Task: estimate the HSE06 on r2SCAN geometries result for a Zn atom (bonded to 4 O and 1 H; to 4 O without the defect; 2.05 Å from the defect) at interstitial H (charge -1; as H on metal; nearest metals Ga at 1.6 Å, Zn at 2.1 Å, Ga at 3.2 Å, Zn at 3.4 Å and In at 3.7 Å) in low-density amorphous structure of InGaZnO4 at 4.75 grams per cubic centimetre (remark: such values missed their lab check; a learned potential made the glass; usually not the lowest form at this charge).
Answer: nuclear quadrupole coupling constant C_Q of ⁶⁷Zn 35.7 MHz

Task: estimate the r2SCAN+rVV10 result for HfO2 (polar orthorhombic Pca2₁) doped with Al on 6.25% of the cation sublattice and charge-balanced by vacancies on 1.56% of O sites ((001) thin film, -2% epitaxial strain, one Hf30Al2O63 SQS supercell, lowest unconstrained path found for ferroelectric switching of 32 f.u.).
Answer: volume per cation site (TS) 31.98 Å³ and calculated energy gap (at the transition state) 4.34 eV

Q: What does DFT (r2SCAN) give for cleavage on the (311) plane of Cu (copper) in Fm-3m, No. 225 (bulk interplanar distance at the cut d = 1.08 Å)?
A: The normal traction T_n at rigid opening δ = 1.4 Å is 14.3 GPa, the normal traction T_n at rigid opening δ = 1.9 Å is 8.60 GPa, the normal traction T_n at rigid opening δ = 2.6 Å is 3.98 GPa and the normal traction T_n at rigid opening δ = 3.6 Å is 1.17 GPa.

Task: estimate the r2SCAN+rVV10 result for the initially clean α-Al2O3(0001) surface after adsorption of 0.7 HBr molecules per nm² (1.37 nm² surface cell).
Answer: number of back bonds broken in the simulation cell 0.0

Q: What does DFT (r2SCAN) give for tungsten incorporated on the hafnium sublattice in polar orthorhombic hafnium oxide in Pca21, No. 29 (charge-state-specific ground-state geometry) (remark: not checked against measurements)?
A: The relaxation volume of the defect with charge +1, electron chemical potential at the VBM is -4.1 Å³ and the relaxation volume ΔV_rel of the +1 charge state, Fermi energy at the conduction band edge is -2.4 Å³.

Task: estimate the ωB97M-V/SMD//B3LYP-D4 result for the aqueous cleavage of the Si-Si bond of SiF-Si across the dimer of a nine-atom cage cut from Si(100) and capped with H (a cluster model of silicon) by HF (3 further explicit waters, etchant at 1 mol/L, associative path) (remark: this method missed its lab check).
Answer: electronic energy of the exit-channel complex relative to the separated-reactant asymptote -126.0 kJ/mol

Task: estimate the r2SCAN-D4//ωB97X-D3(BJ) result for gaseous P4 (name: tetraphosphorus) (remark: not checked against measurements).
Answer: adiabatic ionization energy 9.06 eV, adiabatic EA 0.23 eV and VDE of the anion 1.40 eV

Task: estimate the HSE06 (relaxed in HSE06) result for Cl on O's site in amorphous In-Zn oxide (In:Zn = 2:1) (at an O site originally bonded to In at 2.05 Å, In at 2.10 Å, In at 2.20 Å, In at 2.34 Å) (remark: a learned potential made the glass; not checked against measurements; one site in one model; includes a lasting rearrangement of the glass).
Answer: transition level (+1/−1) below E_c -1.57 eV

Task: estimate the rev-vdW-DF2 result for the reaction CHNH* → CNH* + H* on Al-terminated Al3Ti(110) (remark: this method missed its lab check).
Answer: activation energy (E_a) relative to the adsorbed reactant state 0.99 eV

Task: estimate the ωB97M-V//ωB97X-D3(BJ) result for gaseous Zr(OiPr)⁺ (cation of: isopropoxozirconium).
Answer: GS spin multiplicity 3

Task: estimate the RPBE//rev-vdW-DF2 result for the reaction CH2C(C)CH* → CH2CC* + CH* on N-terminated ε-TaN(10-11).
Answer: activation energy (E_a) relative to the adsorbed reactant state 1.44 eV

Q: What does HSE06+rVV10 on r2SCAN+rVV10 geometries give for isolated Mo atom on substrate-free 1T-ZrS2 single layer with a cross-layer S vacancy pair on nearest-neighbour top and bottom sites (remark: the same calculation in r2SCAN+rVV10 missed its lab check; may not be converged; includes a lasting relaxation of the sheet; the empty opening is metastable)?
A: The transition-state energy relative to the isolated atom, for passage through the sheet is -2.53 eV and the energy at the through-sheet saddle point with respect to an adatom on the defect-free sheet is 0.98 eV.

Q: What does r2SCAN with a full core hole give for an O atom (of a hydroxyl; neighbours In at 2.23 Å (which has 6 O), In at 2.25 Å (6 O), In at 2.36 Å (6 O); H at 0.989 Å; 0.99 Å from the defect) at interstitial H (charge +1; as a hydroxyl; nearest metals In at 2.6 Å, In at 2.7 Å, In at 2.8 Å, In at 2.9 Å and In at 3.0 Å) in amorphous indium gallium oxide with an atomic In:Ga ratio of 3:1 (broadening = 1 eV, energy calibrated to expt. ZnO peak) (remark: such values missed their lab check; a learned potential made the glass; includes a lasting rearrangement of the glass)?
A: The X-ray absorption onset E_onset at the O K edge (0.25 Mb criterion) is 533.05 eV, the E_centroid (O K-edge XAS, 528–548 eV) is 539.32 eV, the energy of the 1st of 2 peaks in the oxygen K-edge X-ray absorption spectrum is 534.7 eV and the photon energy of O K-edge absorption peak 2 of 2 is 538.8 eV.

Task: estimate the RPBE ΔSCF on r2SCAN+rVV10 geometries result for an O atom (bonded to Al and 2 Ru of the surface) of reacted N2O (split into N2 (on Ru) and O (on Al and Ru)) on bare RuAl (110) substrate (1.00 nm⁻² coverage) (remark: its lab check passed, but had no case like this; other products may be lower).
Answer: E_B(O 1s) (E_F = 0, calibrated to one experimental line) 529.92 eV

Q: What does rev-vdW-DF2 give for the reaction Ru(C2H5)* + O* → Ru(CH3CH)* + OH* on Ru(10-15) (remark: this method missed its lab check)?
A: The barrier height from the separately adsorbed reactants is 1.18 eV.

Q: What does DFT (r2SCAN) give for an O atom (bonded to 2 In, 1 Ga and 1 Zn; to 2 In and 1 Ga without the defect; 2.80 Å from the defect) at interstitial H (charge -1; as H on metal; nearest metals Zn at 1.8 Å, In at 1.8 Å, In at 2.8 Å, Ga at 2.9 Å and In at 3.0 Å) in a-In–Ga–Zn–O with cation ratio In:Ga:Zn = 4:1:1 (remark: not checked against measurements; a learned potential made the glass; usually not the lowest form at this charge; without the cell's charged background, about 0.2 eV higher per unit of positive charge; with the core hole its sign may differ)?
A: The initial-state ΔBE(O 1s) vs. the O mean in the defect-free film is 0.55 eV and the initial-state O 1s core-level shift (CLS) from the same atom's binding energy in the pristine structure is 0.43 eV.